According to r²SCAN, Dy3ReO7 (#20) has a total mag. moment w/o 4f contribution of 0.00 μB per formula unit. According to r²SCAN+rVV10, LiHBrCl (Cm) has an E_hull of 40 meV atom⁻¹, a cohesive energy Ec of 2.84 eV/atom and a D_calc of 2.35 g cm⁻³. According to r²SCAN+rVV10, SrCaNiSi (#160) has a position of the reflectivity dip of 550 nm and a reflectivity at the dip wavelength of 45 %. According to r²SCAN+rVV10, spinel CdIn2Se4 (Fd-3m) has a V/N of 26.4 Å³/atom. At the r²SCAN+U shifted to the HSE06 gap level, CuNiO2 (#12) shows a zero-frequency electronic refractive index of 2.34, an optical permittivity ε_opt of 5.46, a real part of the complex refractive index at 589 nm of 2.46, an optical anisotropy Δn in the long-wavelength limit of 0.390, an optical birefringence at 589 nm of 0.497 and a V-number of 13. At the r²SCAN shifted to the HSE06 gap level, RbPdF4 (#15) shows a zero-frequency electronic refractive index of 1.82, an optical permittivity ε_opt of 3.32, a real part of the complex refractive index at 589 nm of 1.97, an optical anisotropy Δn in the long-wavelength limit of 0.138, an optical birefringence at 589 nm of 0.287 and a direct absorption edge (α = 1 μm⁻¹) of 2.71 eV. At the r²SCAN+U level, LiCu(SO4)(OH) (P21/m) shows a Bader partial charge averaged over Li sites of 0.92 e, a Bader partial charge averaged over Cu sites of 1.30 e, a Bader partial charge averaged over H sites of 0.61 e, a Bader partial charge averaged over S sites of 4.09 e and a Bader partial charge averaged over O sites of -1.38 e. According to r²SCAN, CeNpN2Te (I4mm) has a minimum Np–N interatomic distance of 2.24 Å, a minimum Ce–N interatomic distance of 2.30 Å and a minimum Ce–Te interatomic distance of 3.48 Å. At the r²SCAN level, SrMnPoO6 (#149) shows a Mn quadrupolar coupling constant CQ (absolute value) of 2.73 MHz, a max. NQR freq. (Mn) of 0.814 MHz, an EFG tensor eigenvalue Vzz for Po of 10.9 ×10²¹ V/m², a ηQ(Po) of 0.04, an EFG tensor eigenvalue Vzz for O of 9.76 ×10²¹ V/m² and a ηQ(O) of 0.90. According to r²SCAN, ErPdP (#62) has a plasma frequency ωp of 0.51 eV, a Fermi velocity vF (rms) of 3.42 ×10⁵ m/s, a ρλ of 720 ×10⁻¹⁶ Ω m², an ωp,min of 0.30 eV, a plasma frequency along the direction where it is highest of 0.71 eV and a ρλ product along the best axis of 397 ×10⁻¹⁶ Ω m². According to r²SCAN, Rh3Pt2Cu (#12) has a plasma frequency ωp of 4.24 eV, a Fermi velocity vF (rms) of 2.92 ×10⁵ m/s, a ρλ of 9.13 ×10⁻¹⁶ Ω m², an ωp,min of 3.99 eV, a plasma frequency along the direction where it is highest of 4.36 eV and a ρλ product along the best axis of 8.62 ×10⁻¹⁶ Ω m². At the r²SCAN+rVV10 level, LaAmI4 (#15) shows an effective hole mass along the crystallographic c axis of 0.13 m₀, an effective mass of holes normal to the (100) plane of 13 m₀ and a hole eff. mass (b direction) of 29 m₀. At the r²SCAN+rVV10 level, ordered Cs1.5Na0.5BeCl4 (#164) shows a ⟨V_Bader⟩(Cs) of 37.3 Å^3, a ⟨V_Bader⟩(Na) of 8.9 Å^3, a ⟨V_Bader⟩(Be) of 1.8 Å^3 and a ⟨V_Bader⟩(Cl) of 33.7 Å^3. According to r²SCAN shifted to the HSE06 gap, NaAc2NbO6 (#14) has a zero-frequency electronic refractive index of 2.03, an optical permittivity ε_opt of 4.12, a real part of the complex refractive index at 589 nm of 2.07, an optical anisotropy Δn in the long-wavelength limit of 0.026, an optical birefringence at 589 nm of 0.029 and a V-number of 35. At the r²SCAN level, YRuGa2 (#11) shows a modulus of rigidity of 49.1 GPa, a Young modulus of 128 GPa, a Poisson's coefficient ν of 0.30, a D_calc of 7.59 g cm⁻³, an incompressibility K of 105 GPa and a universal anisotropy factor AU of 0.41. According to r²SCAN, Ac4PdO7 (#12) has an effective mass of electrons of 0.49 m₀. At the r²SCAN level, Mg3RuPd2Ga3 (#189) shows a minimum Ru–Ga interatomic distance of 2.55 Å, a minimum Pd–Ga interatomic distance of 2.66 Å and a minimum Mg–Pd interatomic distance of 2.75 Å. At the r²SCAN+U+rVV10 level, Sn2VF8 (#12) shows an E_form of -2.69 eV/atom. According to r²SCAN, Hf2V4Zn3C3 (#15) has a D(EF) of 0.43 per eV per atom. At the r²SCAN level, Y2Fe6Co6P7 (#174) shows a ⟨V_Bader⟩(Y) of 13.0 Å^3, a ⟨V_Bader⟩(Fe) of 10.3 Å^3, a ⟨V_Bader⟩(Co) of 10.6 Å^3 and a ⟨V_Bader⟩(P) of 14.3 Å^3. According to r²SCAN, K4BaV6O18 (#161) has a bulk modulus divided by modulus of rigidity of 1.85, a longitudinal sound velocity of 4.05 km/s, a transverse elastic wave velocity vt of 2.27 km/s, a mean sound velocity vm of 2.53 km/s, a Debye characteristic temperature of 291 K and a minimal lattice thermal conductivity (k_min) of 0.72 W/mK. According to r²SCAN+rVV10, Cs2(HTe)(SeH) (#6) has a ⟨V_Bader⟩(Cs) of 42.0 Å^3, a ⟨V_Bader⟩(H) of 10.5 Å^3, a ⟨V_Bader⟩(Te) of 54.6 Å^3 and a ⟨V_Bader⟩(Se) of 48.2 Å^3. According to r²SCAN, Na2Ti3O7 (#11) has an effective mass of electrons of 3.80 m₀. According to r²SCAN+rVV10, CsNdHgSe3 (#63) has a bulk modulus divided by modulus of rigidity of 1.58, a longitudinal sound velocity of 2.81 km/s, a transverse elastic wave velocity vt of 1.65 km/s, a mean sound velocity vm of 1.83 km/s, a Debye characteristic temperature of 171 K and a minimal lattice thermal conductivity (k_min) of 0.34 W/mK.